Compound & Case & Method & Remark & Result \\
\hline
NH2 adsorbed on Rh(211) precovered with 1.7 acac per nm² & 1.78 nm² cell, acac: acetylacetonate & rev-vdW-DF2 & - & Bader charge on the adsorbate (net) -0.25 e; adsorption-induced work function shift Δφ -0.15 eV; highest harmonic wavenumber of the adsorbate 3447 cm-1 \\
amorphous phase of In-Ga-Zn-O with 5:1:6 cation stoichiometry & O atom (neighbours In at 2.16 Å (which has 5 O), In at 2.16 Å (5 O), In at 2.26 Å (5 O), In at 2.27 Å (6 O); 2.71 Å from the defect) at an O vacancy (charge +2; the missing O was bonded to 3 In; nearest metals In at 2.1 Å, In at 2.3 Å, In at 2.4 Å, In at 3.0 Å and In at 3.2 Å), 1 eV broadening, energy scale calibrated to ZnO's measured peak & LAK with a full core hole on r2SCAN geometries & not checked against measurements; a learned potential made the glass & oxygen K-edge photoabsorption cross section at peak 1 of 2 0.86 Mb; absolute height of the 2nd of 2 peaks in the oxygen K-edge absorption spectrum 1.03 Mb \\
bilayer of SnSSe (S-Sn-Se from the bottom) with its upper layer shifted 7/12 of the cell's long diagonal from AbC CaB stacking & sites lettered from the bottom, anions in capitals, AbC AbC is at 1/3 & r2SCAN+rVV10 & not checked against measurements & total energy relative to the AbC AbC-stacked bilayer 19.56 meV per unit cell; interlayer distance between facing atomic planes 3.228 Å; electrostatic potential jump from the vacuum below to the vacuum above 573.4 mV \\
bare (100) face of diamond, reconstructed 2×1 with symmetric dimers & O atom (bonded to H and C; donating an H bond to O) of intact adsorbed acetylacetone (enol), coverage 0.99 per nm² & PBEsol ΔSCF on r2SCAN+rVV10 geometries & at best metastable, as a reacted form is lower & O 1s BE (vs. E_vac of the adsorbate-free surface, one-point calibration to experiment) 537.44 eV \\
wurtzite gallium mononitride & nearest-neighbor Cd_Ga–In_Ga pair, charge 0, spin 1/2, about Cs symmetry, nucleus: Ga with 4 N at 1.93 to 1.95 Å, 1.94 Å from the atom with the most spin & HSE06 hybrid DFT & - & ⁶⁹Ga quadrupole coupling constant 12.2 MHz; EFG asymmetry (Vxx − Vyy)/Vzz 0.12; spin density integrated over the atom's Voronoi cell -0.008 electrons; s-projected spin magnetization within the atom's PAW sphere -0.004 electrons; l = 1 component of the spin population in the atom's PAW sphere -0.009 electrons; d-orbital spin population in the atom's PAW sphere 0.005 electrons \\
a 3-atom Zn cluster on Cu(111) & lowest heaped or upright form & r2SCAN+rVV10 & the heaped form may be barely stable, or a saddle & shortest Zn-Zn distance in the cluster 2.48 Å; min. distance to a surface copper atom 2.41 Å; total Bader charge of the cluster 0.36 e; sum of the Hirshfeld spin moments of the cluster atoms 0.0 μ_B; cluster–support adhesion energy, E_adh (gas-phase cluster fixed in the adsorbed geometry as reference, positive for binding) 3.47 eV \\
β-phase Si₃N₄ (0001) surface functionalized with NH₂ at 6.0 groups/nm² and NH at 6.0 groups/nm² & etch step (*N)2(*NH)SiF + HF(g) + H2O(g) → (*N)2SiF2···*NH2 + H2O(g) (HF adding across the Si-N back bond (to *NH), with H2O as the proton's relay; biaxially strained by -4%), 1.38 nm² cell & HSE06-D3(BJ)//r2SCAN+rVV10 with a CCSD(T) cluster correction & not checked against measurements & total binding energy of the two coadsorbed reactants relative to the free molecules and surface (negative if bound) -1.33 eV \\
the reaction Ti(CH3)Cl3* → Ti(CH2)Cl3* + H* on Si-terminated C54-TiSi2(111) precovered with 10.3 Cl per nm² & 1.36 nm² cell & rev-vdW-DF2 & this method missed its lab check on clean surfaces' barriers; the layer has a lower arrangement that the search missed; the surface itself rearranges; counts from the reactant's rearranged layer; the top may be too high, as its layer is in a higher form than the reactant's; may include a further rebuilding of the surface; the clean surface was searched harder than the layer; it binds differently on the clean surface & transition-state energy relative to that on the clean surface, both referenced to the gas phase 1.58 eV \\